{"formula": "Ga_i near the a-Al2O3/a-InGa3Zn2O8 interface", "case": "1.8 Å past interface 1 into the amorphous InGa3Zn2O8, for q = +3 bound to 4 O, for q = +1 bound to 3 O + 1 Zn", "xc": "HSE06", "remark": "one site in one model; the glass itself may hold the carrier; includes a wider rearrangement of the stack; not converged with the cell's size; an unsure charge correction; its depth differs with its charge; this method missed its lab check", "(+3/+1) charge transition level above the VBM of amorphous InGa3Zn2O8 [eV]": 2.83, "trap depth below the conduction band of amorphous InGa3Zn2O8, +3/+1 transition [eV]": 0.03, "(+3/+1) charge transition level above the VBM of amorphous Al2O3 [eV]": 2.58, "trap depth below the conduction band of amorphous Al2O3, +3/+1 transition [eV]": 2.86}
{"formula": "In-on-Hf substitutional defect near the amorphous HfO2/amorphous InGa3Zn2O8 heterointerface", "case": "at a depth of 5.7 Å in amorphous HfO2 from interface 1, 7-fold coordinated by O", "xc": "HSE06", "remark": "one site in one model; a metastable level; this method missed its lab check", "(0/-1) charge transition level above the VBM of amorphous InGa3Zn2O8 [eV]": 1.22, "trap depth below the conduction band of amorphous InGa3Zn2O8, 0/-1 transition [eV]": 1.64, "(0/-1) charge transition level above the VBM of amorphous HfO2 [eV]": 0.70, "trap depth below the conduction band of amorphous HfO2, 0/-1 transition [eV]": 4.86}